{"formula": "Fe3Ir2Pt", "sg": "P4/mmm, no. 123", "xc": "hybrid DFT (HSE06)", "computed band gap [eV]": 0.00}
{"formula": "Ga6LaMg", "sg": "Pmm2, no. 25", "xc": "DFT (r2SCAN)", "resistivity times mean free path along worst axis [×10⁻¹⁶ Ω m²]": 16.9}